Computed values

We ran LDA on monoclinic YGaAl2N4 [#6] (in the unit cell of InGaAl2N4) and found that its effective mass of electrons is 0.29 m_0. When a two-dimensional crystal of scandium(III) telluride (uniaxial strain of +2% parallel to the shortest primitive vector) is calculated with PBE (remark: doubtful), the effective mass of electrons is 0.52 m_0. When monoclinic KLaSiS4 [#11] (+1.2% (001) biaxial strain) is calculated with PBEsol, the effective mass of electrons is 1.49 m_0. When monoclinic PNb2VO10 [#6] is calculated with LAK (remark: doubtful), the effective mass of electrons is 4.73 m_0. We ran rev-vdW-DF2 on orthorhombic tantalum pentoxide [#65] (biaxially strained by +1% in the (001) plane, cell otherwise fixed) (remark: doubtful) and found that its effective mass of electrons is 0.41 m_0. We ran PBEsol on SrBaTi2O6 [P4/mmm] and found that its effective mass of electrons is 0.56 m_0. When rhombohedral InAlMgO4 [#160] is calculated with r2SCAN+D3(BJ)-ATM, the effective mass of electrons is 0.32 m_0. When cubic calcium titanate (at a pressure of 3 GPa) is calculated with LAK, the effective mass of electrons is 0.62 m_0. We ran r2SCAN on trigonal ordered In0.25Ga0.75S [#156] and found that its effective mass of electrons is 0.55 m_0. We ran PBE on MgCdZn2S4 [P3m1] (+1.5% uniaxial strain along [11-20]) and found that its effective mass of electrons is 0.17 m_0. We ran PBEsol on trigonal ordered Mg0.25Cd0.25Zn0.5O [#156] (-2% [1-100] uniaxial strain) and found that its effective mass of electrons is 0.14 m_0. When marcasite iron disulfide (+1.5% (001) biaxial strain) is calculated with LDA, the effective mass of electrons is 1.42 m_0. We ran PBEsol on monoclinic CdSnSi2O6 [#15] (biaxially strained by +2.4% in the (001) plane, cell otherwise fixed) and found that its effective mass of electrons is 1.85 m_0. When monoclinic NaLaZr2O6 [#8] is calculated with PBE (remark: doubtful), the effective mass of electrons is 0.97 m_0. We ran PBE+D3(BJ) on orthorhombic B4N3P [#44] and found that its effective mass of electrons is 0.34 m_0. When trigonal ordered Cd0.75Zn0.25Se0.5Te0.5 [#156] is calculated with r2SCAN, the effective mass of electrons is 0.10 m_0.